Simulation summary

PbLi2SiO4 (P3121, trigonal); r2SCAN meta-GGA; volume 11.6 Å³ per atom
ZnTiZrN (Cmcm, orthorhombic); r2SCAN meta-GGA; volume 13.9 Å³ per atom
Ti2AlO5 (Cmcm, orthorhombic); r2SCAN meta-GGA; volume 10.8 Å³ per atom
ordered Hf0.5Zr13.5Te13 (Amm2, orthorhombic), no spin; r2SCAN meta-GGA; volume 24.3 Å³ per atom